formula  symmetry  system  method  transition level above valence band (+1/0) [eV]  transition level below conduction band (+1/0) [eV]
C4H2Cl2N4O2  C2/c  S substitutional on O (S_O), site 8f at 0.02 0.16 0.08  DD-RSH-CAM  0.88  4.36